compound	case	theory	remark	log10 of the rate constant of the forward reaction in s⁻¹ at 200 °C	log10 of the rate constant of the forward reaction in s⁻¹ at 300 °C	log10 of the rate constant of the forward reaction in s⁻¹ at 400 °C	lg(k_rev/s⁻¹) at 300 °C, site-normalised, unit coverages
dissociation of SiCl2I* into SiCl2* and I* on the Si-terminated TiSi(210) surface (lattice parameters b < c < a)	-	harmonic transition-state theory on r²SCAN+rVV10//rev-vdW-DF2	the same calculation in rev-vdW-DF2 missed its lab check on barriers	11.8	11.9	12.0	11.8
AlH3Cl(ads) → AlH3(ads) + Cl(ads) on Al3Sc(111) with mixed Al/Sc termination	-	harmonic transition-state theory on optB88-vdW//rev-vdW-DF2	the same calculation in rev-vdW-DF2 missed its lab check on barriers	9.2	9.7	10.1	6.7
the reaction SiH2N(CH3)2* → SiHN(CH3)2* + H* on Si-terminated Mo5Si3(110)	-	harmonic transition-state theory on optB88-vdW//rev-vdW-DF2	the same calculation in rev-vdW-DF2 missed its lab check on barriers; the barrier may be too low, as DFT didn't follow the whole path	5.7	7.0	7.9	5.8
Al(Me-amd)Cl* → Al(Me-amd)* + Cl* on the Al/Ni-terminated NiAl(110) surface	Me-amd: N,N'-dimethylacetamidinate	harmonic transition-state theory on r²SCAN+rVV10//rev-vdW-DF2	the same calculation in rev-vdW-DF2 missed its lab check on barriers	8.3	9.3	10.0	12.0